First-principles data

Task: estimate the LDA result for a (010) film of MgAl5 (about 7 Å thick ({110} on the underlying cubic axes), with In for the outermost Al).
Answer: electronic density of states near the Fermi level (within about 0.2 eV) 0.421 states/eV per atom

Q: What does PBE give for a (11-20)-oriented MoSiC<sub>2</sub> surface (P3m1, #156) (9.4 Å thin film)?
A: The electronic density of states near the Fermi level (within about 0.2 eV) is 0.397 states/eV per atom.